r2SCAN+rVV10 predicts that famatinite Cu3SbS4 has a net magnetization of 0.0 μ_B/atom.
r2SCANh gives La2O2(O2) [No. 12] a total (electronic + ionic) dielectric constant of 15.
the bands' velocities (r2SCAN, with PBEsol's spin-orbit correction) predicts that Ba2Pt3 [No. 164] (spin-orbit: if heavy) has a r²SCAN intraband plasma frequency with spin-orbit coupling correction, if any of 3.05 eV.
r2SCAN, harmonic gives Sc2TaC2 [No. 164] a min ω_opt(Γ) (r2SCAN, < 0 if imaginary) of 174 cm^-1, a highest Γ-point phonon frequency without LO-TO splitting (r2SCAN) of 661 cm^-1, a lowest cell-doubling phonon frequency (r2SCAN, negative if imaginary) of 36 cm^-1, a max. imag. phonon freq. (r2SCAN, listed as negative, 0 if none) of 0 cm^-1, a highest r2SCAN phonon frequency of 679 cm^-1 and an average phonon frequency (r2SCAN) of 360 cm^-1.
DFT-r2SCAN gives CsCeSiSe4 [P212121] (remark: the magnetic order is undecided) a net magnetization of 0.1 μ_B/atom.
r2SCAN with spin-orbit coupling predicts that diamond cubic Si [Fd-3m] has an E_inv (r2SCAN, negative for inverted bands) of 2.70 eV.
DFT-r2SCAN gives Mg5Cd6(111) surface [No. 65] a surface energy of 0.6 J/m².
DFT-HSE06 gives BaCaTi2O6 [I4mm] (remark: without LO-TO splitting) a top zone-centre optical mode of 845 cm^-1.